{"formula": "amorphous SiO2 with 4.1 OH per nm²", "case": "reaction O-H* + Ru(tmm)(CO)3 → O-Ru(CO)3(tmm·H)* (Ru(tmm)(CO)3 = tricarbonyl(trimethylenemethane)ruthenium) at a full inhibitor layer of butyl(dimethylamino)dimethylsilane (bound by SiMe2(nBu)(NMe2) + H* → SiC6H15* + C2H7N; 2.1 per nm²), less one molecule per cell,, 1.45 nm² cell, gas at 10 Pa", "xc": "transition-state theory on rev-vdW-DF2//r2SCAN+rVV10", "remark": "not checked against measurements; from a constrained structure, not a true saddle; one patch of a glass that a learned potential made; the product can fall back, so it assumes a further step that takes 1 s; the slab has a lower form; with estimated vibrations", "log10 of the net rate per site in s⁻¹, ignoring competing reactions (150 °C)": -10.3, "log10 of the net rate per site in s⁻¹, ignoring competing reactions (250 °C)": -11.0, "log10 of the net rate per site in s⁻¹, ignoring competing reactions (350 °C)": -11.5}
{"formula": "amorphous Si₃N₄, surface groups: 4.3 NH₂/nm² + 4.3 NH/nm²", "case": "reaction [C2H3O2]* + Hf(NEtMe)4 → NEtMe* + [C2H3O2]Hf(NEtMe)3 (Hf(NEtMe)4 = tetrakis(ethylmethylamido)hafnium) at a full inhibitor layer of acetic acid (bound by AcOH + NH2* → C2H3O2* + NH3; 4.3 per nm²), in-plane cell area 1.16 nm², pressure of the gas 10 Pa", "xc": "transition-state theory on HSE06-D3(BJ)//r2SCAN+rVV10", "remark": "not checked against measurements; crowded by its periodic images; from a constrained structure, not a true saddle; its edge-sharing tetrahedra may be unusually reactive; one patch of a glass that a learned potential made; the slab has a lower form; with estimated vibrations", "log10 of the net rate per site in s⁻¹, ignoring competing reactions (150 °C)": -31.5, "log10 of the net rate per site in s⁻¹, ignoring competing reactions (250 °C)": -26.8, "log10 of the net rate per site in s⁻¹, ignoring competing reactions (350 °C)": -23.6}